Calculated properties

Ni on W's site beside an adatom of H in free-standing monolayer 2H-WS2
functional: HSE
remark: such sites, shapes and spins missed their lab check
nearest-neighbor Ni–S distance in charge state +1: 2.20 angstrom
Bader charge of the Ni atom in charge state +1: 0.51 e
nearest-neighbor H–S distance in charge state +1: 1.35 angstrom
perpendicular height of the H atom above the sheet's outermost atomic plane for q = +1: 1.16 angstrom
Bader charge of the H atom in charge state +1: 0.03 e
nearest-neighbor Ni–S distance in charge state 0: 2.28 angstrom